First-principles data

With r2SCAN on r2SCAN+rVV10 geometries, we obtain for the reaction Si-H + NH3 → Si-NH2 + H2 of one molecule with one Si-H bond in Si$_{46}$N$_{32}$C$_{26}$H$_{28}$ model of a-SiCN:H at 21 at% H (scissile bond 1.49 Å, one site picked for a low-lying TS, Si reaction center bound to 1 H and 3 C, departing H bound to 1 Si) (remark: not checked against measurements; the glass is a bond-switching model; this glass's gap and easiest reactions may be those of defects) an insertion energy of the intact molecule from the gas phase to a site beside the bond in the empty glass of -0.15 eV.

Calculations on the reaction Si-O + NH3 → Si-NH2 + H-O of one molecule with one Si-O bond in Si$_{27}$C$_{18}$O$_{45}$H$_{54}$ model of organosilicate glass (SiCOH) with a methyl-to-silicon ratio of 2:3 (site selected as typical, Si–O distance 1.61 Å, first shell of 4 O for the attacked Si and 2 Si for the leaving O, Si–O–Si = 145°) with r2SCAN+rVV10 (remark: not checked against measurements; the glass is a bond-switching model) yield an insertion energy of the intact molecule from the gas phase to a site beside the bond in the empty glass of -0.41 eV.

With rev-vdW-DF2 on r2SCAN+rVV10 geometries, we obtain for the reaction Si-N + CH3OH → Si-OCH3 + H-N of one molecule with one Si-N bond in Si$_{36}$N$_{22}$C$_{28}$H$_{54}$ model of a-SiCN:H at 39 at% H (attack at Si bearing 2 N and 2 C, one 1.72 Å bond chosen as representative, leaving N attached to 3 Si with its other bonds 113° and 121° from it) (remark: not checked against measurements; the glass is a bond-switching model) an insertion energy of the intact molecule from the gas phase to a site beside the bond in the empty glass of -0.58 eV.

Calculations on the reaction Si-O + H2O → Si-OH + H-O of one molecule with one Si-O bond in amorphous SiO$_{2}$ with one OH group per six Si atoms (Si$_{36}$O$_{75}$H$_{6}$ model) (site selected as typical, Si–O distance 1.61 Å, first shell of 4 O for the attacked Si and 2 Si for the leaving O, Si–O–Si = 171°) with rev-vdW-DF2 on r2SCAN+rVV10 geometries (remark: not checked against measurements; the glass is a bond-switching model) yield an insertion energy of the intact molecule from the gas phase to a site beside the bond in the empty glass of -0.34 eV.

With r2SCAN+rVV10, we obtain for the reaction P-O + H2 → P-H + H-O of one molecule with one P-O bond in borophosphosilicate glass with three B and two P to 14 Si (modelled as Si28B6P4O75) (at one 1.56 Å bond picked for a low transition state, with the attacked P bonded to 4 O, and the leaving O to 1 P and 1 Si at an angle of 152° to the bond) (remark: not checked against measurements; the glass is a bond-switching model) an insertion energy of the intact molecule from the gas phase to a site beside the bond in the empty glass of 0.29 eV.

With r2SCAN+rVV10, we obtain for the reaction Si-O + H2 → Si-H + H-O of one molecule with one Si-O bond in amorphous carbon-doped silicon oxide (SiCOH) with a methyl/Si molar ratio of unity (represented by Si$_{22}$C$_{22}$O$_{33}$H$_{66}$) (attack at the Si of one SiO3C1 unit, 1.63 Å bond taken as typical, leaving O shared by 2 Si with a bridging angle of 133°) (remark: not checked against measurements; the glass is a bond-switching model) an insertion energy of the intact molecule from the gas phase to a site beside the bond in the empty glass of 0.14 eV.

Calculations on the reaction Si-O + CH3OH → Si-OCH3 + H-O of one molecule with one Si-O bond in non-crystalline SiO$_{2}$ (site selected as typical, Si–O distance 1.63 Å, first shell of 4 O for the attacked Si and 2 Si for the leaving O, Si–O–Si = 126°) with PBE0-D3(BJ) on r2SCAN+rVV10 geometries (remark: not checked against measurements; a learned potential made the glass) yield an insertion energy of the intact molecule from the gas phase to a site beside the bond in the empty glass of 0.21 eV.

Calculations on the reaction Si-N + HF → Si-F + H-N of one molecule with one Si-N bond in amorphous SiOCN with 11% H (modelled as Si40O40N18C10H14) (at one 1.73 Å bond picked for a low transition state, with the attacked Si bonded to 3 O and 1 N, and the leaving N to 1 H and 2 Si at angles of 116° and 116° to the bond) with rev-vdW-DF2 on r2SCAN+rVV10 geometries (remark: not checked against measurements; the glass is a bond-switching model) yield an insertion energy of the intact molecule from the gas phase to a site beside the bond in the empty glass of -0.75 eV.

With PBE0-D3(BJ) on r2SCAN+rVV10 geometries, we obtain for the reaction Si-N + NH3 → Si-NH2 + H-N of one molecule with one Si-N bond in amorphous Si2N2O (at one 1.75 Å bond picked as typical, with the attacked Si bonded to 4 N, and the leaving N to 3 Si at angles of 90° and 151° to the bond) (remark: not checked against measurements; a learned potential made the glass; other bonds change too) an insertion energy of the intact molecule from the gas phase to a site beside the bond in the empty glass of 0.36 eV.

With PBE0-D3(BJ) on r2SCAN+rVV10 geometries, we obtain for the reaction In-O + H2O → In-OH + H-O of one molecule with one In-O bond in non-crystalline In$_{2}$O$_{3}$ (for one 2.02 Å In–O bond chosen for its low-energy transition state, attacked In coordinated by 6 O, leaving O by 3 In, In–O–In angles 98° and 138° to that bond) (remark: not checked against measurements; a learned potential made the glass; other bonds change too; the search is unsure in glasses with a metal) an insertion energy of the intact molecule from the gas phase to a site beside the bond in the empty glass of -0.41 eV.

With r2SCAN on r2SCAN+rVV10 geometries, we obtain for the reaction Si-O + H2O → Si-OH + H-O of one molecule with one Si-O bond in amorphous silicon oxycarbide with 9% C and no H (modelled as Si42C10O64) (at one 1.61 Å bond picked as typical, with the attacked Si bonded to 4 O, and the leaving O to 2 Si at an angle of 129° to the bond) (remark: not checked against measurements; the glass is a bond-switching model) an insertion energy of the intact molecule from the gas phase to a site beside the bond in the empty glass of -0.32 eV.

With rev-vdW-DF2 on r2SCAN+rVV10 geometries, we obtain for the reaction Si-N + HF → Si-F + H-N of one molecule with one Si-N bond in amorphous SiBCN containing 8 atomic percent hydrogen (modeled as Si$_{28}$B$_{24}$N$_{54}$C$_{8}$H$_{10}$) (attack at the Si of one SiN4 unit, on a typical 1.74 Å bond whose leaving N is linked to 1 B and 2 Si at 116° and 121° to it) (remark: not checked against measurements; the glass is a bond-switching model; other bonds change too; this glass's gap and easiest reactions may be those of defects) an insertion energy of the intact molecule from the gas phase to a site beside the bond in the empty glass of 0.16 eV.

Calculations on the reaction Al-O + H2O → Al-OH + H-O of one molecule with one Al-O bond in non-crystalline Al$_{2}$SiO$_{5}$ (local geometry of one site picked for low-energy transition and final states: 1.7 Å bond from the attacked Al (4 O ligands) to the leaving O (bound to 2 Al, 126° apart)) with rev-vdW-DF2 on r2SCAN+rVV10 geometries (remark: not checked against measurements; a learned potential made the glass; other bonds change too; the search is unsure in glasses with a metal) yield an insertion energy of the intact molecule from the gas phase to a site beside the bond in the empty glass of -1.06 eV.

With r2SCAN on r2SCAN+rVV10 geometries, we obtain for the reaction Si-Si + H2O → Si-OH + H-Si of one molecule with one Si-Si bond in silicon-rich amorphous SiN:H network in which H makes up 13% of the atoms (Si$_{52}$N$_{56}$H$_{16}$ cell) (at one 2.6 Å bond selected for low transition-state energy, attacked Si coordinated by 2 N and 2 Si, leaving Si by 1 N and 3 Si, its other bonds at 109°, 112° and 126° to the breaking bond) (remark: not checked against measurements; the glass is a bond-switching model) an insertion energy of the intact molecule from the gas phase to a site beside the bond in the empty glass of -0.52 eV.

With r2SCAN+rVV10, we obtain for the reaction Si-O + H2O → Si-OH + H-O of one molecule with one Si-O bond in non-crystalline Y$_{2}$Si$_{2}$O$_{7}$ (attack at Si 4-fold coordinated by O, leaving O linked to 2 Si and 1 Y at 128° and 139° to the reacting bond, one 1.7 Å bond chosen for low product energy) (remark: not checked against measurements; a learned potential made the glass; other bonds change too; the search is unsure in glasses with a metal) an insertion energy of the intact molecule from the gas phase to a site beside the bond in the empty glass of -0.32 eV.

With r2SCAN on r2SCAN+rVV10 geometries, we obtain for the reaction As-Se + H2O → As-OH + H-Se of one molecule with one As-Se bond in non-crystalline As$_{2}$Se$_{3}$ (at one 2.4 Å bond picked as typical, with the attacked As bonded to 3 Se, and the leaving Se to 1 Se and 1 As at an angle of 97° to the bond) (remark: not checked against measurements; a learned potential made the glass) an insertion energy of the intact molecule from the gas phase to a site beside the bond in the empty glass of -0.34 eV.

With r2SCAN on r2SCAN+rVV10 geometries, we obtain for the reaction Si-C + NH3 → Si-NH2 + H-C of one molecule with one Si-C bond in hydrogenated amorphous silicon carbide (a-SiC:H, 42 at.% H, Si$_{40}$C$_{44}$H$_{60}$ cell) (at one typical 1.88 Å bond of the attacked SiC4 unit, leaving-group C attached to 2 H and 2 Si, its other bonds at 107°, 108° and 111° to this one) (remark: not checked against measurements; the glass is a bond-switching model) an insertion energy of the intact molecule from the gas phase to a site beside the bond in the empty glass of -0.13 eV.

With PBE0-D3(BJ) on r2SCAN+rVV10 geometries, we obtain for the reaction Ta-O + NH3 → Ta-NH2 + H-O of one molecule with one Ta-O bond in non-crystalline Ta$_{2}$O$_{5}$ (site selected as typical, Ta–O distance 2.02 Å, first shell of 6 O for the attacked Ta and 2 Ta for the leaving O, Ta–O–Ta = 167°) (remark: not checked against measurements; a learned potential made the glass; other bonds change too; the search is unsure in glasses with a metal) an insertion energy of the intact molecule from the gas phase to a site beside the bond in the empty glass of -0.85 eV.

With r2SCAN on r2SCAN+rVV10 geometries, we obtain for the reaction Hf-O + H2O → Hf-OH + H-O of one molecule with one Hf-O bond in non-crystalline Hf$_{2}$Si$_{2}$O$_{5}$N$_{2}$ (attack at Hf bearing 6 O and 1 N, one 2.36 Å bond chosen as representative, leaving O attached to 3 Hf with its other bonds 91° and 124° from it) (remark: not checked against measurements; a learned potential made the glass; the search is unsure in glasses with a metal) an insertion energy of the intact molecule from the gas phase to a site beside the bond in the empty glass of -0.07 eV.

With rev-vdW-DF2 on r2SCAN+rVV10 geometries, we obtain for the reaction Si-O + H2 → Si-H + H-O of one molecule with one Si-O bond in organosilicate glass (SiCOH) with CH3/Si = 1/3 (Si$_{30}$C$_{10}$O$_{55}$H$_{30}$ model) (site selected as typical, Si–O distance 1.6 Å, first shell of 4 O for the attacked Si and 2 Si for the leaving O, Si–O–Si = 164°) (remark: not checked against measurements; the glass is a bond-switching model) an insertion energy of the intact molecule from the gas phase to a site beside the bond in the empty glass of -0.04 eV.

With PBE0-D3(BJ) on r2SCAN+rVV10 geometries, we obtain for the reaction Si-C + NH3 → Si-NH2 + H-C of one molecule with one Si-C bond in organosilicate glass (SiCOH) with CH2 as a quarter of its bridges (modelled as Si32C16O48H32) (at one 1.84 Å bond picked for a low product, with the attacked Si bonded to 3 O and 1 C, and the leaving C to 2 H and 2 Si at angles of 106°, 111° and 117° to the bond) (remark: not checked against measurements; the glass is a bond-switching model) an insertion energy of the intact molecule from the gas phase to a site beside the bond in the empty glass of -0.47 eV.

With r2SCAN on r2SCAN+rVV10 geometries, we obtain for the reaction Hf-O + NH3 → Hf-NH2 + H-O of one molecule with one Hf-O bond in amorphous HfO2 (at one 2.2 Å bond picked as typical, with the attacked Hf bonded to 6 O, and the leaving O to 4 Hf at angles of 99°, 102° and 105° to the bond) (remark: not checked against measurements; a learned potential made the glass; other bonds change too; the search is unsure in glasses with a metal) an insertion energy of the intact molecule from the gas phase to a site beside the bond in the empty glass of -0.21 eV.

With r2SCAN+rVV10, we obtain for the reaction Si-O + H2 → Si-H + H-O of one molecule with one Si-O bond in fluorosilicate glass (SiOF) with 7% F (modelled as Si36F8O68) (at one 1.62 Å bond picked as typical, with the attacked Si bonded to 4 O, and the leaving O to 2 Si at an angle of 128° to the bond) (remark: not checked against measurements; the glass is a bond-switching model) an insertion energy of the intact molecule from the gas phase to a site beside the bond in the empty glass of -0.13 eV.

Calculations on the reaction Si-H + CH3OH → Si-OCH3 + H2 of one molecule with one Si-H bond in hydrogenated amorphous silicon nitride (a-SiN:H, 20 at.% H, Si$_{44}$N$_{62}$H$_{26}$ supercell) (for one representative 1.47 Å bond, attacked Si with Si–H 1.47 Å and Si–N 1.69, 1.70 and 1.71 Å, leaving H bonded to 1 Si) with r2SCAN+rVV10 (remark: not checked against measurements; the glass is a bond-switching model) yield an insertion energy of the intact molecule from the gas phase to a site beside the bond in the empty glass of -0.93 eV.

With PBE0-D3(BJ) on r2SCAN+rVV10 geometries, we obtain for the reaction Ga-O + H2 → Ga-H + H-O of one molecule with one Ga-O bond in non-crystalline InGaZnO$_{4}$ (local environment of one typical 2.01 Å bond: 5 O around the attacked Ga, 2 Ga and 2 Zn around the departing O, with angles of 89°, 106° and 126° to the bond at the latter) (remark: not checked against measurements; a learned potential made the glass; other bonds change too; the search is unsure in glasses with a metal) an insertion energy of the intact molecule from the gas phase to a site beside the bond in the empty glass of 1.81 eV.

With PBE0-D3(BJ) on r2SCAN+rVV10 geometries, we obtain for the reaction Al-O + NH3 → Al-NH2 + H-O of one molecule with one Al-O bond in amorphous HfAl2O5 (at one 1.79 Å bond picked as typical, with the attacked Al bonded to 4 O, and the leaving O to 1 Al and 2 Hf at angles of 120° and 128° to the bond) (remark: not checked against measurements; a learned potential made the glass; other bonds change too; the search is unsure in glasses with a metal) an insertion energy of the intact molecule from the gas phase to a site beside the bond in the empty glass of -0.10 eV.

Calculations on the reaction Si-N + HF → Si-F + H-N of one molecule with one Si-N bond in non-crystalline Si$_{4}$O$_{5}$N$_{2}$ (breaking one 1.62 Å bond, chosen for its low saddle-point energy, between an attacked Si with 4 N ligands and a leaving N linking 2 Si at an angle of 142°) with rev-vdW-DF2 on r2SCAN+rVV10 geometries (remark: not checked against measurements; a learned potential made the glass) yield an insertion energy of the intact molecule from the gas phase to a site beside the bond in the empty glass of -0.48 eV.

Calculations on the reaction B-O + NH3 → B-NH2 + H-O of one molecule with one B-O bond in borosilicate glass with four B to 15 Si (modelled as Si30B8O72) (at one 1.36 Å bond picked as typical, with the attacked B bonded to 3 O, and the leaving O to 1 B and 1 Si at an angle of 143° to the bond) with rev-vdW-DF2 on r2SCAN+rVV10 geometries (remark: not checked against measurements; the glass is a bond-switching model) yield an insertion energy of the intact molecule from the gas phase to a site beside the bond in the empty glass of -0.85 eV.

Calculations on the reaction Si-N + H2 → Si-H + H-N of one molecule with one Si-N bond in amorphous Si3N4 (at one 1.74 Å bond picked as typical, with the attacked Si bonded to 4 N, and the leaving N to 3 Si at angles of 93° and 145° to the bond) with r2SCAN+rVV10 (remark: not checked against measurements; a learned potential made the glass) yield an insertion energy of the intact molecule from the gas phase to a site beside the bond in the empty glass of 1.26 eV.

With rev-vdW-DF2 on r2SCAN+rVV10 geometries, we obtain for the reaction Si-O + H2O → Si-OH + H-O of one molecule with one Si-O bond in non-crystalline ZrSiO$_{4}$ (attack at Si 4-fold coordinated by O, leaving O linked to 1 Si and 2 Zr at 90° and 171° to the reacting bond, one 1.62 Å bond chosen for low product energy) (remark: not checked against measurements; a learned potential made the glass; other bonds change too; the search is unsure in glasses with a metal) an insertion energy of the intact molecule from the gas phase to a site beside the bond in the empty glass of -0.53 eV.

Calculations on the reaction Si-Si + H2O → Si-OH + H-Si of one molecule with one Si-Si bond in non-crystalline SiOₓ of composition x = 1.5 (Si$_{44}$O$_{66}$ cell) (at one 2.42 Å bond picked for a low transition state and for a low product, with the attacked Si bonded to 2 O and 2 Si, and the leaving Si to 2 O and 2 Si at angles of 102°, 111° and 117° to the bond) with r2SCAN on r2SCAN+rVV10 geometries (remark: not checked against measurements; the glass is a bond-switching model) yield an insertion energy of the intact molecule from the gas phase to a site beside the bond in the empty glass of -0.17 eV.

With rev-vdW-DF2 on r2SCAN+rVV10 geometries, we obtain for the reaction Si-Si + NH3 → Si-NH2 + H-Si of one molecule with one Si-Si bond in hydrogenated amorphous silicon, with 10% H (modelled as H12Si108) (at one 2.33 Å bond picked as typical, with the attacked Si bonded to 4 Si, and the leaving Si to 4 Si at angles of 98°, 99° and 102° to the bond) (remark: not checked against measurements; a learned potential made the glass; some cells of the glass have a lower form) an insertion energy of the intact molecule from the gas phase to a site beside the bond in the empty glass of -0.11 eV.